| Crystal | Case | Method | Remark | Result |
|---|---|---|---|---|
| I41/amd TiO2 (anatase) as a freestanding (101) slab 6 cation layers thick | bare 2×1 supercell of 39 Å² with 1 Al substituting for Ti and 1 interstitial H, dopants in cation layer 2 from the surface | r2SCAN+rVV10 | not checked against measurements | mean Al ECoN 5.9; average nearest-neighbor bond length of Al 1.913 Å; average Bader charge on the aluminum atoms 2.53 e; minimum Al–H distance 2.41 Å; average change in host bond vectors far from the dopant sites 0.02 Å |
| freestanding ZrO2 membrane with (010) faces and 6 cation layers, derived from the polar oIII polymorph (Pca2_1) | polar along c, 2×1 lateral cell, bare faces, 2 Al for Zr with 1 O vacancy per 54 Å², dopants in the innermost layers | r2SCAN+rVV10 | not checked against measurements; the doped film is only metastable | mean Al ECoN 4.3; average nearest-neighbor bond length of Al 1.829 Å; average Bader charge on the aluminum atoms 2.50 e; closest Al···Al contact distance 3.54 Å; minimum distance between Al and the oxygen vacancy 3.48 Å; average change in host bond vectors far from the dopant sites 0.15 Å |